Nb3Cu [No. 223]; PET-OMAD-S (machine-learned potential); shear modulus (Hill average): 44.89 GPa; Young's modulus (Hill average): 122.7 GPa; elastic constant C11: 263.3 GPa; elastic constant C12: 97.20 GPa; elastic constant C44: 28.97 GPa; Poisson's ratio (Hill average): 0.366
Al2O3 [No. 160], +3% (0001) biaxial strain, out-of-plane dimension fixed; r2SCAN; energy relative to the unstrained cell: 29.55 meV/atom; mean in-plane stress, positive in tension: 16.86 GPa
CdY4Zn2Al [No. 166]; r²SCAN+D3(BJ); density of states within about 0.2 eV of the Fermi level: 0.744 states/eV per atom
RhPtAl2 [No. 65], cell parameters taken from RhNiAl2; PBEsol; density of states within about 0.2 eV of the Fermi level: 0.493 states/eV per atom; mean Fermi velocity: 5.443 10⁵ m/s; Drude plasma energy (mean over directions): 6.130 eV; resistivity times mean free path, ρλ (mean over directions): 8.594 10⁻¹⁶ Ω m²
SrAl2H2 [No. 164]; r²SCAN-L; density of states within about 0.2 eV of the Fermi level: 0.051 states/eV per atom
LuTi2InC [No. 123], cell parameters taken from ScTi2InC; HSE06; density of states within about 0.2 eV of the Fermi level: 0.454 states/eV per atom
PoAlGaSe4 [No. 82]; r2SCAN; density: 5.329 g/cm³; mean distance to the nearest neighbour: 2.488 Å; lattice constant a: 7.785 Å; lattice constant c: 6.391 Å; mean distance from the Se site to its 2 nearest neighbours: 2.424 Å
KMnSe2 [No. 119]; vdW-DF-cx; net magnetic moment: 1.00 μB/atom
Zr3MoSi2 [No. 42]; r²SCAN+SOC; density of states within about 0.2 eV of the Fermi level: 0.601 states/eV per atom
CdGaSbSe [No. 160], biaxial ε∥ = -3%, (0001) plane; HSE06; calculated smallest direct gap: 0.800 eV; energy relative to the unstrained cell: 19.06 meV/atom; mean in-plane stress, positive in tension: -3.500 GPa
InAl2NP2 [Cm]; HSE06; transverse speed of sound in a polycrystal: 3.831 km/s; elastic Debye temperature: 485.2 K
BaSr3Cl4Br4 [No. 107]; r2SCAN; mean electronic relative permittivity: 2.945; long-wavelength refractive index (mean over directions): 1.716; birefringence (extraordinary less ordinary index): -0.008
Ca3GaN3 [No. 123]; HSE06; bulk modulus: 76 GPa
Zr2Mo2C3Si [Imm2]; PBEsol; formation energy: -0.13 eV/atom
Cs2Sn2Cl5I [No. 38], biaxial ε∥ = +2%, (001) plane; HSE06; volume: 39.7 Å³/atom
rhombohedral perovskite BiAlO3, strained +4.5% in shear between [1-100] and [11-20]; PBEsol; energy relative to the unstrained cell: 6.467 meV/atom; shear stress: 4.182 GPa
InO [Immm]; r2SCAN; lowest optical phonon at the zone centre (negative if imaginary): 136.4 cm⁻¹; mean lattice thermal conductivity at 300 K: 23.77 W/(m K); mean lattice thermal conductivity at 300 K with a single isotope of each element: 23.80 W/(m K)
La2Au2Zn4InGa [No. 21]; r2SCAN; density of states within about 0.4 eV of the Fermi level: 0.587 states/eV per atom; highest zone-centre vibration of the computed cell: 219.2 cm⁻¹
Hf2ZrGa3 [No. 65], biaxial ε∥ = +1.5%, (001) plane; HSE06; volume: 18.7 Å³/atom
CoB [Pnma], +1.6% biaxial strain in the (001) plane; rev-vdW-DF2; density of states within about 0.2 eV of the Fermi level: 0.258 states/eV per atom; energy relative to the unstrained cell: 5.833 meV/atom; mean in-plane stress, positive in tension: 7.475 GPa
MgSn2 [R32]; HSE06; calculated band gap: 0.00 eV
TiAlC2 [P4/mmm], on the lattice of HfAlC2; PBEsol+DMFT; largest lasting moment of a d shell in the paramagnet: 0.000 μB; largest instantaneous moment of a d shell: 1.448 μB; mass enhancement of the quasiparticles: 1.019
Hf3SSeTe4 [No. 156]; rVV10; calculated band gap: 0.00 eV
LaAg4In [No. 65]; WC; density of states within about 0.2 eV of the Fermi level: 0.499 states/eV per atom
zincblende BeTe, uniaxial strain ε = +0.5% along [001]; LDA+SOC; calculated smallest direct gap: 3.206 eV; vs observed: unstrained BeTe (zinc blende, F-43m): smallest direct gap = 4.1 eV (300 K, optical reflection)
LiYPtSn [No. 216]; LDA; hole mass (harmonic mean over directions): 0.272 m_e
SrCaSb4 [No. 2], biaxial ε∥ = +1%, (001) plane; PET-OMat-S (machine-learned potential); lowest optical phonon at the zone centre (negative if imaginary): 35.47 cm⁻¹
HgZn5S4Se2 [P3m1]; r2SCAN; formation energy: -0.80 eV/atom
Sr2SnI6 [No. 12], +3% (001) biaxial strain, out-of-plane dimension fixed; r²SCAN+D3(BJ); calculated smallest direct gap: 2.788 eV
Ni3ZnAl2 [No. 123]; GAM; bulk modulus: 139 GPa
BaCaMo2O8 [No. 82]; r2SCAN; highest zone-centre vibration of the computed cell: 907.1 cm⁻¹; energy of mixing from BaMoO4 and CaMoO4 in the I41/a structure: 35.13 meV/atom
La2Zr2O5S2 [I4/mmm], at 6 GPa; PET-MAD-S 1.6 (machine-learned potential) (remark: without LO-TO splitting); highest zone-center phonon frequency: 859 cm-1